Calculated properties

crystal; symmetry; case; experiment; functional; result
Th₂N₂ClF; P4/nmm; temperature: 300; -; Boltzmann equation in PBEsol; isotropic average of κ_ph at room temperature from the Peierls-Boltzmann equation at the PBEsol level 5.71 W/mK
FeYSi₂; Cmcm; -; -; r2SCAN meta-GGA; net magnetic moment μ 0.00 Bohr magnetons per atom
rock-salt ThAs; -; -; -; DFT (PBEsol); "ω_ln 12.9 meV; product λ⟨ω²⟩ of EPC constant and mean square phonon frequency 76 meV²"
In₂ZnGeO₆; R3; -; -; HSE06 hybrid DFT; net magnetic moment μ 0.00 Bohr magnetons per atom
BeRbSb; C2/m; -; -; HSE06 hybrid DFT; "theoretical E_g^dir 1.42 eV; density ρ 3.77 g/cm³; energy relative to competing phases 29 meV atom⁻¹"
ZrVO₇P; R3̄; -; -; r2SCAN meta-GGA; theoretical E_g^dir 2.63 eV
K₂TeO₃; P6₃; -; -; r2SCAN+rVV10; formation energy from the elements -1.65 eV per atom
AuSrSi₃; I4mm; -; "superconducting temperature = 1.6 K (BaNiSn3 type, polycrystal, zero field; sample made under high pressure, electrical resistivity)"; isotropic Eliashberg theory in r2SCAN; superconducting transition temperature from isotropic Eliashberg theory 1.3 K